With r2SCAN, we obtain for the 151Eu Mössbauer spectrum of EuCm3(PO4)4 in Cm a δ(Eu) relative to EuF₃ of 0.2 mm/s.

With r2SCAN, we obtain for the 151Eu Mössbauer spectrum of Eu₂ZnSi₂O₇ in P4̄2₁m a δ(Eu) relative to EuF₃ of -14.2 mm/s, a quadrupole coupling eQV_zz at the Eu site of -14.87 mm/s, a principal component of the electric field gradient at the europium site of -11.8 ×10²¹ V/m² and a ηQ(Eu) of 0.03.

With r2SCAN, we obtain for the 151Eu Mössbauer spectrum of Rb₃Eu(BO₃)₂ in Pnnm a δ(Eu) relative to EuF₃ of 0.3 mm/s.

With r2SCAN, we obtain for the 151Eu Mössbauer spectrum of EuMn7O12 in Im-3 a δ(Eu) relative to EuF₃ of -6.7 mm/s.

Calculations on the 151Eu Mössbauer spectrum of CsEuMgSe₃ in Cmcm with r2SCAN+rVV10 yield a δ(Eu) relative to EuF₃ of -3.5 mm/s.

Calculations on the 151Eu Mössbauer spectrum of EuZnGe in P6₃/mmc with r2SCAN yield a δ(Eu) relative to EuF₃ of -9.1 mm/s, a quadrupole coupling eQV_zz at the Eu site of -0.48 mm/s, a principal component of the electric field gradient at the europium site of -0.38 ×10²¹ V/m² and a ηQ(Eu) of 0.00.

With r2SCAN, we obtain for the 151Eu Mössbauer spectrum of EuTl3 in Pm-3m a δ(Eu) relative to EuF₃ of -9.9 mm/s and a quadrupole coupling eQV_zz at the Eu site of 0.00 mm/s.

With r2SCAN, we obtain for the 151Eu Mössbauer spectrum of Eu(OH)2·H2O in P21/m a δ(Eu) relative to EuF₃ of -13.7 mm/s, a quadrupole coupling eQV_zz at the Eu site of 2.86 mm/s, a principal component of the electric field gradient at the europium site of 2.28 ×10²¹ V/m² and a ηQ(Eu) of 0.48.

With r2SCAN+rVV10, we obtain for the 151Eu Mössbauer spectrum of KEuBr₃ in Cmcm a δ(Eu) relative to EuF₃ of -13.6 mm/s, a quadrupole coupling eQV_zz at the Eu site of 3.74 mm/s, a principal component of the electric field gradient at the europium site of 2.97 ×10²¹ V/m² and a ηQ(Eu) of 0.66.

With r2SCAN, we obtain for the 151Eu Mössbauer spectrum of EuZnB₅O₁₀ in P2₁/c a δ(Eu) relative to EuF₃ of 0.5 mm/s.

With r2SCAN, we obtain for the 151Eu Mössbauer spectrum of EuAuIn in Pnma a δ(Eu) relative to EuF₃ of -8.5 mm/s, a quadrupole coupling eQV_zz at the Eu site of 8.05 mm/s, a principal component of the electric field gradient at the europium site of 6.40 ×10²¹ V/m² and a ηQ(Eu) of 0.07.

Calculations on the 151Eu Mössbauer spectrum of EuB₈O₁₁(OH)₄ in P2₁ with r2SCAN yield a δ(Eu) relative to EuF₃ of -15.5 mm/s, a quadrupole coupling eQV_zz at the Eu site of 16.26 mm/s, a principal component of the electric field gradient at the europium site of 12.9 ×10²¹ V/m² and a ηQ(Eu) of 0.85.

Calculations on the 151Eu Mössbauer spectrum of C₄H₆EuN₃O₇ in P3₂21 with r2SCAN+rVV10 yield a δ(Eu) relative to EuF₃ of 1.0 mm/s.

With r2SCAN+rVV10, we obtain for the 151Eu Mössbauer spectrum of monoclinic EuI₂ a δ(Eu) relative to EuF₃ of -14.0 mm/s, a quadrupole coupling eQV_zz at the Eu site of -4.52 mm/s, a principal component of the electric field gradient at the europium site of -3.60 ×10²¹ V/m² and a ηQ(Eu) of 0.35.

With r2SCAN+rVV10, we obtain for the 151Eu Mössbauer spectrum of KEuPSe₄ in P2₁/m a δ(Eu) relative to EuF₃ of -12.2 mm/s, a quadrupole coupling eQV_zz at the Eu site of -9.12 mm/s, a principal component of the electric field gradient at the europium site of -7.25 ×10²¹ V/m² and a ηQ(Eu) of 0.62.

With r2SCAN, we obtain for the 151Eu Mössbauer spectrum of NaEuAsS₄ in Ama2 a δ(Eu) relative to EuF₃ of -11.8 mm/s, a quadrupole coupling eQV_zz at the Eu site of -14.54 mm/s, a principal component of the electric field gradient at the europium site of -11.6 ×10²¹ V/m² and a ηQ(Eu) of 0.16.

Calculations on the 151Eu Mössbauer spectrum of LiEuCo₄P₄ in P4/mmm with r2SCAN yield a δ(Eu) relative to EuF₃ of -8.4 mm/s, a quadrupole coupling eQV_zz at the Eu site of -5.03 mm/s, a principal component of the electric field gradient at the europium site of -4.00 ×10²¹ V/m² and a ηQ(Eu) of 0.00.

Calculations on the 151Eu Mössbauer spectrum of B2 EuSe with r2SCAN+rVV10 yield a δ(Eu) relative to EuF₃ of -11.6 mm/s and a quadrupole coupling eQV_zz at the Eu site of 0.00 mm/s.

With r2SCAN, we obtain for the 151Eu Mössbauer spectrum of Eu(BF₄)Cl in Pmn2₁ a δ(Eu) relative to EuF₃ of -15.8 mm/s, a quadrupole coupling eQV_zz at the Eu site of -5.67 mm/s, a principal component of the electric field gradient at the europium site of -4.51 ×10²¹ V/m² and a ηQ(Eu) of 0.19.

With r2SCAN, we obtain for the 151Eu Mössbauer spectrum of EuRh₆Si₄ in P6̄m2 a δ(Eu) relative to EuF₃ of -5.4 mm/s, a quadrupole coupling eQV_zz at the Eu site of -8.20 mm/s, a principal component of the electric field gradient at the europium site of -6.53 ×10²¹ V/m² and a ηQ(Eu) of 0.00.

With r2SCAN, we obtain for the 151Eu Mössbauer spectrum of EuPtSn in Pnma a δ(Eu) relative to EuF₃ of -7.5 mm/s, a quadrupole coupling eQV_zz at the Eu site of 7.99 mm/s, a principal component of the electric field gradient at the europium site of 6.35 ×10²¹ V/m² and a ηQ(Eu) of 0.27.

With r2SCAN, we obtain for the 151Eu Mössbauer spectrum of EuAuP in P6₃/mmc a δ(Eu) relative to EuF₃ of -10.7 mm/s, a quadrupole coupling eQV_zz at the Eu site of -2.24 mm/s, a principal component of the electric field gradient at the europium site of -1.78 ×10²¹ V/m² and a ηQ(Eu) of 0.00.

Calculations on the 151Eu Mössbauer spectrum of Ba₃Eu₂Si₂N₆ in C2/c with r2SCAN yield a δ(Eu) relative to EuF₃ of -7.4 mm/s, a quadrupole coupling eQV_zz at the Eu site of 32.58 mm/s, a principal component of the electric field gradient at the europium site of 25.9 ×10²¹ V/m² and a ηQ(Eu) of 0.65.

With r2SCAN, we obtain for the 151Eu Mössbauer spectrum of EuPb3 in Pm-3m a δ(Eu) relative to EuF₃ of -10.0 mm/s and a quadrupole coupling eQV_zz at the Eu site of -0.17 mm/s.